DFT results

formula; space group; case; functional; remark; result
C22H14N2O2S; C2/c, #15; -0.8% biaxial strain in the (100) plane; SCC-DFTB+LJ (tight binding); doubtful; average electron effective mass 7.69 m0
Fe2V2O7; C2/c, #15; -; r²SCAN; -; total magnetic moment per atom 0.73 μ_B/atom